Simulation summary

gas-phase dissociative ionization e⁻ + SiH3(iBu) → SiH2(iBu)⁺ + H + 2 e⁻ | B2GP-PLYP-D3(BJ)//ωB97X-D3(BJ) (remark: not checked against measurements) | thermochemical threshold energy at 0 K: 10.56 eV
gas-phase dissociative ionization e⁻ + MeSO3H → SO2(OH) + CH3⁺ + 2 e⁻, parent molecule: methanesulfonic acid | r2SCAN-D4//ωB97X-D3(BJ) (remark: not checked against measurements) | thermochemical threshold energy at 0 K: 13.09 eV
gas-phase dissociative electron attachment e⁻ + GeH3(SMe) → GeH2(SMe)⁻ + H | PBE0-D3(BJ)//ωB97X-D3(BJ) (remark: not checked against measurements) | thermochemical threshold energy at 0 K: 1.38 eV
Mo⁺ production in the gas phase through e⁻ + MoBr → Mo⁺ + Br + 2e⁻ | PBE0-D3(BJ)//ωB97X-D3(BJ) (remark: not checked against measurements; includes a large, rough spin-orbit shift) | thermochemical threshold energy at 0 K: 10.40 eV
IrO₂F + F⁻ channel of DEA to gaseous IrO₂F₂ | B2GP-PLYP-D3(BJ)//ωB97X-D3(BJ) (remark: not checked against measurements; spin-contaminated) | thermochemical threshold energy at 0 K: -1.71 eV
Cl⁺ fragment ion production via e⁻ + IrClBr → IrBr + Cl⁺ + 2e⁻ in the gas phase | r2SCAN-D4//ωB97X-D3(BJ) (remark: not checked against measurements) | thermochemical threshold energy at 0 K: 17.19 eV
formation of the MoCl₃⁺/F⁻ ion pair in electron collisions with free MoFCl₃ molecules | CCSD(T)//ωB97X-D3(BJ) (remark: not checked against measurements) | thermochemical threshold energy at 0 K: 10.22 eV
the gas-phase dissociative ionization e⁻ + Ni(CO)3(py) → Ni(CO)2(py) + CO⁺ + 2 e⁻, py: pyridine | r2SCAN-D4//ωB97X-D3(BJ) (remark: not checked against measurements) | thermochemical threshold energy at 0 K: 15.19 eV
the gas-phase dissociative ionization e⁻ + BClBr2 → BBr2 + Cl⁺ + 2 e⁻ | ωB97M-V//ωB97X-D3(BJ) (remark: not checked against measurements) | thermochemical threshold energy at 0 K: 18.11 eV
dissociative electron capture by gaseous PtBr₂(CO)₂ to give PtBr(CO)₂⁻ and atomic bromine | PBE0-D3(BJ)//ωB97X-D3(BJ) (remark: not checked against measurements) | thermochemical threshold energy at 0 K: -0.29 eV
gas-phase dissociative ionization e⁻ + TiCl4(NCMe) → TiCl3(NCMe)⁺ + Cl + 2 e⁻, NCMe: acetonitrile | ωB97M-V//ωB97X-D3(BJ) (remark: not checked against measurements) | thermochemical threshold energy at 0 K: 10.18 eV
gas-phase dissociative electron attachment e⁻ + SnCl3(OMe) → SnCl2(OMe) + Cl⁻ | ωB97M-V//ωB97X-D3(BJ) (remark: not checked against measurements) | thermochemical threshold energy at 0 K: 0.01 eV